DFT results

complex formation in water (C2H2O4 + [Si(C2O4)(OH)4]²⁻ → [Si(C2O4)2(OH)2]²⁻ + 2 H2O), ligand, in any protonation state: oxalate; ωB97M-V/SMD//B3LYP-D4 with no outer waters (remark: not checked against measurements, and ωB97M-V/SMD's mean absolute error on binding constants is 8.1 log units); log K value for the reaction at 25 °C 18.6; standard reaction free energy ΔG° at 25 °C -106.3 kJ mol⁻¹